| Crystal | Case | Method | Remark | Initial-state contribution to the O 1s binding energy shift from the average over O atoms in the defect-free film [eV] | Defect-induced initial-state shift in the O 1s binding energy of the same atom [eV] |
|---|---|---|---|---|---|
| amorphous mixed oxide of indium, gallium and zinc in the atomic proportions 1:3:2 | O atom (bonded to 1 Ga and 3 Zn; 2.88 Å from the defect) at interstitial H (charge -1; as H on metal; nearest metals Zn at 1.6 Å, Ga at 1.9 Å, Ga at 2.7 Å, Zn at 2.7 Å and Zn at 3.6 Å) | DFT-r2SCAN | not checked against measurements; a learned potential made the glass; usually not the lowest form at this charge; without the cell's charged background, about 0.2 eV higher per unit of positive charge; with the core hole its sign may differ | 0.13 | -0.23 |
| amorphous GaZnO_x (Ga/Zn = 5/1) | O atom (bonded to 3 Ga; 3.00 Å from the defect) at an O vacancy (charge 0; the missing O was bonded to 3 Ga; nearest metals Ga at 1.5 Å, Ga at 1.6 Å, Ga at 2.1 Å, Ga at 3.6 Å and Ga at 3.7 Å) | DFT-r2SCAN | not checked against measurements; a learned potential made the glass; with the core hole its sign may differ | -0.14 | -0.09 |
| amorphous mixed oxide of indium, gallium and zinc in the atomic proportions 1:4:1 | O atom (bonded to 1 In and 2 Ga; 3.44 Å from the defect) at an O vacancy (charge +2; the missing O was bonded to 2 Ga and 1 Zn; nearest metals Ga at 2.0 Å, Ga at 2.3 Å, Ga at 2.6 Å, Zn at 2.7 Å and In at 3.4 Å) | DFT-r2SCAN | not checked against measurements; a learned potential made the glass; includes a lasting rearrangement of the glass; without the cell's charged background, about 0.2 eV higher per unit of positive charge; with the core hole its sign may differ | 0.08 | 0.05 |
| amorphous InZnO_x (In/Zn = 2/1) | O atom (bonded to 3 In and 1 Zn; 3.16 Å from the defect) at an O vacancy holding one H (charge -1; as H on metal; the missing O was bonded to 2 In and 1 Zn; nearest metals In at 1.4 Å, In at 2.0 Å, Zn at 3.1 Å, Zn at 3.2 Å and In at 3.7 Å) | DFT-r2SCAN | not checked against measurements; a learned potential made the glass; metals trap two of the electrons, and in HSE06 such forms are almost never as stable as charge +1; includes a lasting rearrangement of the glass; without the cell's charged background, about 0.2 eV higher per unit of positive charge; with the core hole its sign may differ | -0.05 | -0.20 |
| amorphous mixed oxide of indium, gallium and zinc in the atomic proportions 1:1:4 | O atom (bonded to 1 Ga and 2 Zn; 3.23 Å from the defect) at an O vacancy holding one H (charge -1; as H on metal; the missing O was bonded to 1 Ga and 2 Zn; nearest metals Zn at 1.4 Å, Ga at 1.8 Å, Zn at 2.0 Å, Zn at 3.4 Å and In at 3.6 Å) | DFT-r2SCAN | not checked against measurements; a learned potential made the glass; it may ionize in a larger cell; metals trap two of the electrons, and in HSE06 such forms are almost never as stable as charge +1; without the cell's charged background, about 0.2 eV higher per unit of positive charge; with the core hole its sign may differ | -0.51 | -0.17 |
| amorphous InZnO_x (In/Zn = 1/1) | O atom (bonded to 1 In and 3 Zn; to 1 In and 2 Zn without the defect; 3.36 Å from the defect) at an O vacancy with one H 3.6 Å away (charge -1; as H on metal; the missing O was bonded to 1 In and 3 Zn; the metals nearest to the vacant site are In at 2.0 Å, Zn at 2.1 Å, In at 2.4 Å, In at 2.6 Å and Zn at 3.1 Å) | DFT-r2SCAN | not checked against measurements; a learned potential made the glass; it may ionize in a larger cell; metals trap two of the electrons, and in HSE06 such forms are almost never as stable as charge +1; without the cell's charged background, about 0.2 eV higher per unit of positive charge; with the core hole its sign may differ | -0.62 | -0.26 |
| amorphous InGaO_x (In/Ga = 1/5) | O atom (bonded to 3 Ga; 3.14 Å from the defect) at an O vacancy holding one H (charge -1; as H on metal; the missing O was bonded to 1 In and 2 Ga; nearest metals Ga at 1.7 Å, In at 1.9 Å, Ga at 2.1 Å, Ga at 3.1 Å and Ga at 3.6 Å) | DFT-r2SCAN | not checked against measurements; a learned potential made the glass; metals trap two of the electrons, and in HSE06 such forms are almost never as stable as charge +1; without the cell's charged background, about 0.2 eV higher per unit of positive charge; with the core hole its sign may differ | 0.14 | 0.08 |
| amorphous InZnO_x (In/Zn = 1/3) | O atom (bonded to 3 In and 1 Zn; 3.53 Å from the defect) at interstitial H (charge -1; as H on metal; nearest metals In at 1.8 Å, Zn at 2.5 Å, Zn at 2.6 Å, Zn at 2.7 Å and Zn at 3.2 Å) | DFT-r2SCAN | not checked against measurements; a learned potential made the glass; usually not the lowest form at this charge; without the cell's charged background, about 0.2 eV higher per unit of positive charge; with the core hole its sign may differ | -0.32 | 0.05 |
| amorphous InGaO_x (In/Ga = 3/1) | O atom (bonded to 4 In; 3.58 Å from the defect) at an O vacancy holding two H (charge +2; as one H on metal and a hydroxyl; the missing O was bonded to 4 In; nearest metals In at 2.2 Å, In at 2.2 Å, In at 2.2 Å, In at 2.7 Å and In at 3.8 Å) | DFT-r2SCAN | not checked against measurements; a learned potential made the glass; without the cell's charged background, about 0.2 eV higher per unit of positive charge; with the core hole its sign may differ | 0.90 | 0.40 |
| amorphous In-Ga-Zn oxide (In:Ga:Zn = 10:1:1) | O atom (of a hydroxyl; neighbours In at 2.01 Å (which has 5 O), In at 2.16 Å (6 O), In at 2.49 Å (5 O); H at 1.043 Å; 1.04 Å from the defect) at interstitial H (charge +1; as a hydroxyl; nearest metals In at 2.5 Å, In at 2.6 Å, In at 2.6 Å, In at 2.7 Å and In at 3.2 Å) | DFT-r2SCAN | not checked against measurements; a learned potential made the glass; without the cell's charged background, about 0.2 eV higher per unit of positive charge; with the core hole its sign may differ | 0.70 | 1.16 |
| amorphous mixed oxide of indium, gallium and zinc in the atomic proportions 2:1:1 | O atom (bonded to 3 In; to 4 In without the defect; 2.80 Å from the defect) at an O vacancy (charge +2; the missing O was bonded to 2 In and 1 Ga; nearest metals In at 2.0 Å, In at 2.3 Å, Ga at 2.5 Å, In at 3.1 Å and In at 3.4 Å) | DFT-r2SCAN | not checked against measurements; a learned potential made the glass; includes a lasting rearrangement of the glass; without the cell's charged background, about 0.2 eV higher per unit of positive charge; with the core hole its sign may differ | 0.05 | 0.06 |
| amorphous InGaO_x (In/Ga = 1/2) | O atom (bonded to 3 Ga; to 4 Ga without the defect; 2.73 Å from the defect) at an O vacancy holding two H (charge +2; as one H on metal and a hydroxyl; the missing O was bonded to 2 In and 1 Ga; nearest metals Ga at 1.9 Å, In at 2.3 Å, In at 2.4 Å, In at 3.4 Å and Ga at 3.5 Å) | DFT-r2SCAN | not checked against measurements; a learned potential made the glass; includes a lasting rearrangement of the glass; without the cell's charged background, about 0.2 eV higher per unit of positive charge; with the core hole its sign may differ | 0.14 | -0.62 |
| amorphous mixed oxide of indium, gallium and zinc in the atomic proportions 3:2:1 | O atom (bonded to 2 In, 1 Ga and 1 Zn; 3.52 Å from the defect) at interstitial H (charge +1; as a hydroxyl; nearest metals In at 2.5 Å, Zn at 2.5 Å, Zn at 2.8 Å, In at 2.9 Å and In at 3.0 Å) | DFT-r2SCAN | not checked against measurements; a learned potential made the glass; without the cell's charged background, about 0.2 eV higher per unit of positive charge; with the core hole its sign may differ | 0.37 | -0.01 |
| amorphous InGaO_x (In/Ga = 1/1) | O atom (bonded to 2 In and 1 Ga; 3.80 Å from the defect) at an O vacancy holding one H (charge +1; as H on metal; the missing O was bonded to 2 In and 2 Ga; nearest metals Ga at 2.1 Å, In at 2.2 Å, Ga at 2.4 Å, In at 2.9 Å and In at 3.4 Å) | DFT-r2SCAN | not checked against measurements; a learned potential made the glass; the structure isn't a minimum in HSE06; without the cell's charged background, about 0.2 eV higher per unit of positive charge; with the core hole its sign may differ | 0.23 | -0.02 |
| amorphous GaZnO_x (Ga/Zn = 1/1) | O atom (bonded to 2 Ga and 2 Zn; 3.12 Å from the defect) (the lower in shift of 2 such) at an O vacancy holding two H (charge 0; as two H on metals; the missing O was bonded to 2 Ga and 1 Zn; nearest metals Ga at 1.8 Å, Ga at 1.9 Å, Zn at 2.4 Å, Zn at 2.6 Å and Ga at 3.4 Å) | DFT-r2SCAN | not checked against measurements; a learned potential made the glass; includes a lasting rearrangement of the glass; with the core hole its sign may differ | 0.46 | -0.03 |
| amorphous mixed oxide of indium, gallium and zinc in the atomic proportions 5:1:3 | O atom (bonded to 3 In and 1 Zn; 3.79 Å from the defect) at interstitial H (charge -1; as H on metal; nearest metals In at 1.8 Å, In at 2.0 Å, Zn at 2.5 Å, Zn at 2.7 Å and In at 2.9 Å) | DFT-r2SCAN | not checked against measurements; a learned potential made the glass; usually not the lowest form at this charge; without the cell's charged background, about 0.2 eV higher per unit of positive charge; with the core hole its sign may differ | -0.24 | 0.14 |